First-principles data

Within PET-OMat-S (machine-learned potential), Ca₂HgSb (space group Fm3̄m) (+1% biaxial strain in the (111) plane) is found to have a V/N of 28.6 Å3/atom.